| Compound | Case | Method | Remark | Result |
|---|---|---|---|---|
| As on In's site near the interface of HfO2 on In-terminated InAs(001) | 3.5 Å into the InAs from interface 2, the lower cation-terminated (001) face of InAs against HfO2, at a site bonded to 4 As | HSE06 | one site in one model; one charge is only metastable; this method missed its lab check; includes rebonding | defect level above the InAs VBM for a change of charge from +1 to +2 with atoms frozen in the initial-state geometry 0.00 eV; reorganisation energy released in charge state +2 after vertical charge transition from +1 0.59 eV; 1D configuration coordinate offset ΔQ, charge states +2/+1 14.6 amu^½ Å |
| an As vacancy near the interface of Al2O3 on In-terminated InAs(001) | 8.2 Å into the InAs from interface 2, the lower cation-terminated (001) face of InAs against Al2O3, at a site bonded to 4 In | HSE06 | one site in one model; one charge is only metastable; this method missed its lab check; includes rebonding | defect level above the InAs VBM for a change of charge from +2 to +1 with atoms frozen in the initial-state geometry 0.47 eV; reorganisation energy released in charge state +1 after vertical charge transition from +2 0.77 eV; 1D configuration coordinate offset ΔQ, charge states +2/+1 12.7 amu^½ Å |